Computed values

DFT (r2SCAN) predicts that MgCu2 in #227 has a nearest neighbours (Cu–Cu) of 2.46 Å and a nearest neighbours (Mg–Cu) of 2.88 Å. DFT (r2SCAN) predicts that Ca2GaRhO5 in #36 has a bulk modulus of 116 GPa. r²SCAN + SOC gives Zn3(TeO3)2Cl2 in #12 a valence spin splitting of 0.00 meV, a valence spin splitting coefficient α of 0.00 eV Å, a conduction spin splitting of 0.00 meV and a conduction spin splitting coefficient α of 0.00 eV Å. DFT (r2SCAN) predicts that Pt5CuSi in P4/mmm has a volume of 15.0 Å³/atom. DFT (r2SCAN) predicts that Ca2Pd4Sn3Sb in #115 has a mean Bader basin volume (Ca) of 15.3 Å³, a mean Bader basin volume (Pd) of 24.0 Å³, a mean Bader basin volume (Sn) of 24.1 Å³ and a mean Bader basin volume (Sb) of 26.4 Å³. r²SCAN+rVV10 predicts that Ba2SrAs4 in Fdd2 has a formation energy of -1.19 eV/atom. r²SCAN+rVV10 predicts that the 155Gd Mössbauer spectrum of C16H20Gd2O20S2 in P-1 has an isomer shift against a source in SmPd3 (Gd) of 0.60 mm/s, a quadrupole coupling (Gd) of 4.65 mm/s, a field gradient Vzz (Gd) of 10.6 ×10²¹ V/m² and a field gradient's asymmetry (Gd) of 0.61. r²SCAN+rVV10 gives Ba2InGeSe5 in #36 a calculated band gap of 0.00 eV. DFT (r2SCAN) gives Ba4PtGa4 in P42/nmc a permittivity at 633 nm (ε1) of 4.1 and a permittivity at 633 nm (ε2) of 20. r²SCAN+rVV10 predicts that BaCuSb3 in #63 has a reflectance (450 nm) of 52 %, a reflectance (550 nm) of 55 %, a reflectance (633 nm) of 57 % and a reflectance (650 nm) of 57 %. DFT (r2SCAN) predicts that Ni2FeGa in #123 has a mean Bader basin volume (Ni) of 12.0 Å³, a mean Bader basin volume (Fe) of 10.8 Å³ and a mean Bader basin volume (Ga) of 11.9 Å³. DFT (r2SCAN) gives Sc2MgGa2 in #127 a plasma frequency of 3.46 eV, a rms Fermi velocity of 3.80 ×10⁵ m/s, a resistivity times mean free path of 16.1 ×10⁻¹⁶ Ω m², a lowest plasma frequency of 3.02 eV, a highest plasma frequency of 4.21 eV and a resistivity times mean free path along best axis of 10.6 ×10⁻¹⁶ Ω m².